Computed values

r2SCAN gives Mo7WCr (space group Fmm2) a V/N of 15 Å³ per atom.